When AlMg2LiSe4 (space group #82) is calculated with PBEsol, the lowest ω_opt(Γ) (< 0 if imaginary) is 73.75 cm-1, the ε∞ (isotropic average) is 4.942, the long-wavelength index of refraction (isotropic average) is 2.223 and the optical anisotropy Δn (ne − no) is -0.006.
We ran HSE06+D3 on C16H8Br2P2O2 (space group #14) (remark: doubtful: the cells may differ in a second way, such as a distortion that only some of them made, so their differences needn't come from the stated change) and found that its lowest ω_opt(Γ) (< 0 if imaginary) is -95.70 cm-1.
We ran PET-OMAD-S (machine-learned potential) on In4Sb3PS4 (space group #8) and found that its lowest ω_opt(Γ) (< 0 if imaginary) is 47.56 cm-1.
When cubic sodium niobate (at 4 GPa) is calculated with HSE06, the lowest ω_opt(Γ) (< 0 if imaginary) is -181.1 cm-1.
We ran rev-vdW-DF2 on SnCaO2 (space group #59) and found that its lowest ω_opt(Γ) (< 0 if imaginary) is 34.51 cm-1, its photon energy at which the absorption coefficient reaches 10 μm⁻¹ is 0.876 eV, its spectral reflectance at 589 nm is 13.49 %, its index of refraction at 589 nm is 2.135, its extinction coefficient at 589 nm is 0.209 and its index of refraction at 193 nm is 1.620.
We ran PET-OMat-S (machine-learned potential) on BiInAuNi3 (space group #187) and found that its lowest ω_opt(Γ) (< 0 if imaginary) is -53.35 cm-1.
When MoTa4 (space group #166) is calculated with HSE06, the lowest ω_opt(Γ) (< 0 if imaginary) is 121.7 cm-1.
When SnCdS2 (space group P-3m1) is calculated with PET-OMat-S (machine-learned potential), the lowest ω_opt(Γ) (< 0 if imaginary) is 37.58 cm-1.
We ran MACE-MPA-0 (machine-learned potential) on CdSbSe2Cl (space group #12) and found that its lowest ω_opt(Γ) (< 0 if imaginary) is 25.03 cm-1.
We ran PET-OMAD-S (machine-learned potential) on AuMgSb (space group #216) (+2% (001) biaxial strain, out-of-plane dimension fixed) and found that its lowest ω_opt(Γ) (< 0 if imaginary) is 108.4 cm-1.
We ran PET-OMat-S (machine-learned potential) on Ga2TaZr3C2 (space group #164) and found that its lowest ω_opt(Γ) (< 0 if imaginary) is 35.66 cm-1.
We ran PET-OMAD-S+D3(BJ) (machine-learned potential) on C5H5Br5 (space group #14) (at 8 GPa) and found that its lowest ω_opt(Γ) (< 0 if imaginary) is -85.23 cm-1.
When CuLi8 (space group #139) is calculated with AM05, the lowest ω_opt(Γ) (< 0 if imaginary) is 129.1 cm-1.
We ran PBEsol on Y3As2 (space group #166) and found that its lowest ω_opt(Γ) (< 0 if imaginary) is 79.10 cm-1.
We ran rVV10 on C28H30O2S2 (space group #2) (at 4 GPa) (remark: doubtful: the cell isn't fully relaxed) and found that its lowest ω_opt(Γ) (< 0 if imaginary) is 50.86 cm-1.
When Al3Rh4W (space group #139) is calculated with PBEsol, the lowest ω_opt(Γ) (< 0 if imaginary) is 65.94 cm-1.